Computed values

Crystal; System; Theory; Remark; Calculated product-state energy gap of the cell at the Gamma point [eV]
vitreous La2O3; reaction La-O + HCl → La-Cl + H-O of one molecule with one La-O bond, at one 2.82 Å bond picked as typical, with the attacked La bonded to 6 O, and the leaving O to 5 La at angles of 81°, 85°, 93° and 175° to the bond; PBE0-D3(BJ) on r²SCAN+rVV10 geometries; "a learned potential made the glass; the molecule falls apart with no barrier; the attacked bond doesn't fully break"; 5.72